* monoclinic Hf3ZrS5Se3 [Pm, no. 6], sheet, 1L nanosheet: LDA EA 5.47 eV